Formula & Case & Functional & Remark & E_t − E_v (+1/0), a-Al2O3 [eV] & E_c − E(+1/0), amorphous Al2O3 [eV] & E_t − E_v (+1/0), a-SiO2 [eV] & E_c − E(+1/0), amorphous SiO2 [eV] \\
\hline
O_i near the a-Al2O3/a-SiO2 interface & in amorphous Al2O3, 2.6 Å from interface 1, coordinated by 1 Al and 1 Si in charge state +1 and by 1 Al and 1 Si in charge state -2 & hybrid DFT (HSE06) & one site in one model; a metastable level; the glass itself may hold the carrier; the defect moves or rebonds away from this site; this method missed its lab check & 0.99 & 4.45 & 1.51 & 5.96 \\